formula  symmetry  system  method  result
MgCd5Y3Ag3  No. 44  -  SevenNet-0 (machine-learned potential)  V/N 22.4 Å^3/atom
CaAl2Se4  I422  (100) surface, 11.2 Å film  PBEsol  calculated minimum direct band gap 2.760 eV
A15 triniobium aluminide  -  Co(Nb), substituted fraction x = 1/24  r²SCAN  density of states within about 0.4 eV of the Fermi energy 1.080 states/eV per atom
Ca3Ti5SbO12  No. 8  middle impurity pair  HSE06  density of states within about 0.4 eV of the Fermi energy 0.155 states/eV per atom